{"formula": "monoclinic Ti6Al2InN3", "sg": "C2/m, No. 12", "xc": "SG4", "average DOS within approximately ±0.4 eV of the Fermi level [states/eV per atom]": 0.505, "mixing enthalpy with respect to R-3m Ti2InN and R-3m Ti2AlN [meV per atom]": 2.921}
{"formula": "tetragonal ZnCdHg2Te4", "sg": "P-42m, No. 111", "xc": "DFT-LDA", "remark": "doubtful: it includes the strain energy of another functional's geometry", "formation energy [eV atom⁻¹]": -0.24}